Calculated properties

When tetragonal MgNaCsSe2 (space group I-4m2) is calculated with DFT (PBEsol), the aggregate shear-wave velocity VS is 1.743 km/s and the Debye characteristic temperature from elastic data is 186.3 K.

We ran HISS on tetragonal B4P2AsSb (space group P-4m2) and found that its aggregate shear-wave velocity VS is 5.607 km/s and its Debye characteristic temperature from elastic data is 772.4 K.

We ran DFT (r2SCAN) on triclinic CdZnMgSe3 (space group P1) and found that its aggregate shear-wave velocity VS is 2.054 km/s and its Debye characteristic temperature from elastic data is 232.3 K.

We ran DFT (PBEsol) on rhombohedral Zn3FeHf2 (space group R-3m) and found that its aggregate shear-wave velocity VS is 2.579 km/s and its Debye characteristic temperature from elastic data is 345.8 K.

When rhombohedral IrCdF6 (space group R-3) is calculated with DFT (PBEsol), the aggregate shear-wave velocity VS is 1.484 km/s and the Debye characteristic temperature from elastic data is 203.2 K.

When Ca2Co4B4ON (space group Cmmm) is calculated with hybrid DFT (HSE06), the aggregate shear-wave velocity VS is 4.080 km/s and the Debye characteristic temperature from elastic data is 627.9 K.

When Mo2WH3 (space group Cmcm) is calculated with MACE-MPA-0 (machine-learned potential), the aggregate shear-wave velocity VS is 3.139 km/s and the Debye characteristic temperature from elastic data is 507.8 K.

When V4FeW3 (space group Im-3m) is calculated with PET-OMat-S (machine-learned potential), the aggregate shear-wave velocity VS is 2.611 km/s and the Debye characteristic temperature from elastic data is 361.9 K.

We ran MACE-MPA-0 (machine-learned potential) on rhombohedral Pb2HgZnO6 (space group R3) and found that its aggregate shear-wave velocity VS is 2.187 km/s and its Debye characteristic temperature from elastic data is 304.4 K.

When monoclinic InSc5N6 (space group P2/m) is calculated with DFT (PBEsol), the aggregate shear-wave velocity VS is 5.318 km/s and the Debye characteristic temperature from elastic data is 778.3 K.

When HgBe4Se4Te (space group Imm2) is calculated with DFT (PBEsol), the aggregate shear-wave velocity VS is 2.584 km/s and the Debye characteristic temperature from elastic data is 315.6 K.

We ran DFT (PBEsol) on monoclinic Al2Au2S3Se (space group C2) and found that its aggregate shear-wave velocity VS is 1.747 km/s and its Debye characteristic temperature from elastic data is 212.1 K.

We ran hybrid DFT (HSE06) on orthorhombic GaAuZr2 (space group Pmmm) and found that its aggregate shear-wave velocity VS is 2.398 km/s and its Debye characteristic temperature from elastic data is 298.7 K.

When tetragonal Cu8PtNi (space group P4/m) is calculated with PET-OMat-S (machine-learned potential), the aggregate shear-wave velocity VS is 2.252 km/s and the Debye characteristic temperature from elastic data is 328.2 K.

We ran PET-OMAD-S (machine-learned potential) on tetragonal In5ZnHf2Li4 (space group I4/mmm) and found that its aggregate shear-wave velocity VS is 1.771 km/s and its Debye characteristic temperature from elastic data is 222.9 K.

When monoclinic ordered GaP0.25As0.75 (space group Pm) is calculated with DFT (r2SCAN), the aggregate shear-wave velocity VS is 3.140 km/s and the Debye characteristic temperature from elastic data is 369.2 K.

When Cs3RbPb4I12 (space group Pm) is calculated with MACE-MPA-0 (machine-learned potential), the aggregate shear-wave velocity VS is 0.987 km/s and the Debye characteristic temperature from elastic data is 90.19 K.

We ran DFT (PBEsol) on Ga2SSeTe (space group Cm) and found that its aggregate shear-wave velocity VS is 1.945 km/s and its Debye characteristic temperature from elastic data is 217.8 K.

When orthorhombic GaBAsSb (space group Pmm2) is calculated with DFT (r2SCAN), the aggregate shear-wave velocity VS is 3.215 km/s and the Debye characteristic temperature from elastic data is 386.4 K.

We ran DFT (PBEsol) on orthorhombic ordered Ba0.75Ca0.25Se (space group Cmmm) and found that its aggregate shear-wave velocity VS is 2.228 km/s and its Debye characteristic temperature from elastic data is 230.6 K.

We ran PET-OMAD-S (machine-learned potential) on monoclinic Al2HF5 (space group C2) and found that its aggregate shear-wave velocity VS is 4.379 km/s and its Debye characteristic temperature from elastic data is 640.2 K.

We ran SevenNet-l3i5 (machine-learned potential) on monoclinic Bi2AgCuO4 (space group C2/m) and found that its aggregate shear-wave velocity VS is 1.625 km/s and its Debye characteristic temperature from elastic data is 206.6 K.

We ran DFT (PBEsol) on monoclinic ordered Mo0.5W0.5S3 (space group C2/m) and found that its aggregate shear-wave velocity VS is 3.092 km/s and its Debye characteristic temperature from elastic data is 385.5 K.

We ran HISS on orthorhombic ordered Mg0.5Hg0.5S (space group Pmn2_1) and found that its aggregate shear-wave velocity VS is 1.580 km/s and its Debye characteristic temperature from elastic data is 187.6 K.

We ran hybrid DFT (HSE06) on monoclinic BiMg2Ca4AsSb2 (space group Pm) and found that its aggregate shear-wave velocity VS is 2.376 km/s and its Debye characteristic temperature from elastic data is 255.6 K.

When orthorhombic Pt2SrBaO6 (space group Amm2) is calculated with DFT (PBEsol), the aggregate shear-wave velocity VS is 2.693 km/s and the Debye characteristic temperature from elastic data is 382.9 K.

When tetragonal VY2AsO8 (space group I-4m2) is calculated with DFT (PBEsol), the aggregate shear-wave velocity VS is 3.437 km/s and the Debye characteristic temperature from elastic data is 486.1 K.

When trigonal Al2In4As3P3 (space group P3m1) is calculated with DFT (PBEsol), the aggregate shear-wave velocity VS is 2.644 km/s and the Debye characteristic temperature from elastic data is 300.6 K.

We ran PET-OMat-S+D3(BJ) (machine-learned potential) on Al3As2N (space group Cmc21) and found that its aggregate shear-wave velocity VS is 3.604 km/s and its Debye characteristic temperature from elastic data is 461.1 K.

When monoclinic CdMgCa2Sr2As2Sb2 (space group Cm) is calculated with PET-OMat-S (machine-learned potential), the aggregate shear-wave velocity VS is 2.263 km/s and the Debye characteristic temperature from elastic data is 240.7 K.

When orthorhombic TiAu2Cs2S4 (space group C222) is calculated with DFT (PBEsol), the aggregate shear-wave velocity VS is 1.798 km/s and the Debye characteristic temperature from elastic data is 200.5 K.

We ran DFT (PBEsol) on orthorhombic VW3 (space group Cmmm) and found that its aggregate shear-wave velocity VS is 2.780 km/s and its Debye characteristic temperature from elastic data is 374.8 K.